Crystal	Theory	TS Ru···C distance (bond cleavage) [Å]	Carbon-hydrogen distance in the activated complex (bond being formed) [Å]	Magnitude of the TS imaginary frequency with the slab atoms held fixed [cm^-1]	Q_ads^TS (Bader, net) [e]	ZPE(TS) − ZPE(reactant state) [eV]
the reaction Ru(C2H5)* + H* → Ru* + C2H6* on Ru(10-15)	rev-vdW-DF2	2.85	1.45	857	-0.15	0.02